Simulation summary

Sc2Se2Te (100) surface [Immm], 7.8 Å film | LDA (remark: doubtful: it includes the strain energy of another functional's geometry) | specific surface energy: 0.89 J/m²